Computed values

The reaction WCl4* + H2 → WHCl3* + HCl on amorphous SiO2 with 4.1 OH/nm², functionalized by O-H* + WCl5 → O-WCl4* + HCl (A = 1.45 nm², P = 10 Pa) was studied in transition-state theory on HSE06-D3(BJ)//r2SCAN+rVV10 (remark: not checked against measurements; one patch of a glass that a learned potential made; the precursor's own reaction is doubtful; the saddle may be that of another motion; the slab has a lower form), where its log10 of net reaction events per site per second at 150 °C, disregarding competing reactions equals -7.9, its log10 of net reaction events per site per second at 250 °C, disregarding competing reactions equals -5.4, its log10 of net reaction events per site per second at 350 °C, disregarding competing reactions equals -3.9 and its log10 of net reaction events per site per second at 450 °C, disregarding competing reactions equals -2.7. HfCl4 adsorbed on a full inhibitor layer of ethanol (bound by EtOH → C2H5O* + ½ H2; 5.7 per nm²) on pristine Ru(0001) (A = 1.57 nm² per cell) was studied in r2SCAN+rVV10 (remark: not checked against measurements; it binds more strongly between the inhibitors), where its molecular adsorption energy (negative if bound) equals -0.37 eV. The reaction [C4H9S]* + MoO2Cl2 → Cl* + [C4H9S]MoO2Cl at a full inhibitor layer of butanethiol (bound by BuSH + OH* → C4H9S* + H2O; 3.8 per nm²) on hydroxylated (-111) surface of monoclinic HfO2 with terminal and bridging OH coverages of 2.3 and 2.3 nm⁻², respectively (A = 1.31 nm² per cell) was studied in HSE06-D3(BJ)//r2SCAN+rVV10 (remark: not checked against measurements; in the adsorbed product the ligand only bridges to the surface), where its energy change of reaction from isolated reactants to adsorbed products equals -1.55 eV. Within transition-state theory on r2SCAN+rVV10, the reaction [C5H7N2]* + Mo(CO)6 → [C5H7N2]Mo(CO)5* + CO at a full inhibitor layer of 1,3-dimethylimidazol-2-ylidene (bound by IMe → C5H7N2* + ½ H2; 3.4 per nm²) on pristine TiN(100) (A = 1.78 nm², P = 10 Pa) (remark: not checked against measurements; from a constrained structure, not a true saddle; its electronic state is in doubt; the adsorbed precursor is ionized, so this holds only at about one per cell; with estimated vibrations) is found to have a lg(A/s⁻¹) for the forward reaction of the adsorbed reactant, T = 250 °C of 10.6 and a log10 k_fwd (k_fwd in s⁻¹, adsorbed reactant) at 250 °C of -20.9. The reaction MoF6 → MoF5* + F* at a full inhibitor layer of butanethiol (bound by BuSH → C4H9S* + ½ H2; 6.1 per nm²), less one molecule per cell, on pristine W(110) (A = 1.48 nm² per cell) was studied in optB88-vdW//r2SCAN+rVV10 (remark: not checked against measurements; the inhibitors move aside, over an unknown barrier; the reference layer relaxed to a lower form), where its energy change of reaction from isolated reactants to adsorbed products equals -3.45 eV. The reaction RuO4 → RuO4* (between the inhibitors) at a full inhibitor layer of thiophene (bound by thiophene → C4H3S* + ½ H2; 4.7 per nm²) on pristine Cu(111) (A = 1.48 nm², P = 10 Pa) was studied in transition-state theory on r2SCAN+rVV10 (remark: not checked against measurements; from a constrained structure, not a true saddle; the adsorbed precursor is ionized, so this holds only at about one per cell; the inhibitors move aside, over an unknown barrier; the top may be a constrained point on the way into the layer; with estimated vibrations), where its log10 of net reaction events per site per second at 150 °C, disregarding competing reactions equals 4.3, its log10 of net reaction events per site per second at 250 °C, disregarding competing reactions equals 4.2 and its log10 of net reaction events per site per second at 350 °C, disregarding competing reactions equals 4.2.